First-principles data

1. Co in place of Si at the coincidence phase boundary where Si-terminated CoSi2(111) meets Si-terminated 3C-SiC(111), substituting for Si 0.4 Å from the interface plane, one antisite atom per 1.10 nm², matched at 9:13 surface cells, rotated by 13.9°, SiC strained by 1.5% and 1.5%: r2SCAN (remark: not checked against measurements; an idealized interface, with no sites tried inside the SiC) impurity segregation energy with respect to a substitutional lattice site in bulk CoSi2 (negative if bound) -0.05 eV
2. atom of phosphorus in place of silicon at the coincidence boundary between Si-terminated (111) CoSi2 and Ta-terminated (0001) TaN of the WC structure type, one solute atom per 0.86 nm², matched at 7:12 surface cells, rotated by 10.9°, TaN strained by -2.2% and -2.2%: PBEsol (remark: not checked against measurements; an idealized interface, with no sites tried inside the TaN) lowest segregation energy, referenced to a substitutional site in bulk CoSi2 (negative values favour segregation) -0.56 eV
3. C1 (CaF2-type) CoSi2 with Ag substituted on Co sites at the Σ11 (113)[1-10] symmetric tilt grain boundary, substituting for Co 3.6 Å from the boundary plane, one solute atom per 0.94 nm²: r2SCAN (remark: not checked against measurements) impurity segregation energy with respect to a substitutional lattice site in bulk CoSi2 (negative if bound) -0.14 eV